DFT results

CdZn7O8 [P3m1], neutral Zn-site vacancy (site 6 of 7), 64-atom supercell, elemental reference states / r²SCAN / defect formation energy: 5.98 eV